Computed values

| formula | symmetry | system | method | result |
|---|---|---|---|---|
| WSiC2 | P3m1 | B substituting for C (next to 3 Si and 1 W), 1 in 16 | DFT (PBE) | density of states within about 0.4 eV of the Fermi level 0.337 states/eV per atom |
| InGa2P3 | I-4m2 | Sn substituting for In, 1 in 5 | r2SCAN meta-GGA | lattice constant a 3.968 Å; lattice constant c 16.91 Å; mean distance from the doped site to its 4 nearest neighbours 2.538 Å; change in volume per atom 0.883 % |
| tin antimonide(100) surface | I-4m2 | 12.1 Å thick film | DFT (PBE) | work function 4.17 eV |
| calcium fluoride(111) surface | Fm-3m | 12.7 Å thick film | DFT (PBE) | mean distance to the nearest neighbour 2.381 Å; distance between the film's outermost nuclei 11.19 Å; shortest distance between two atoms 2.374 Å |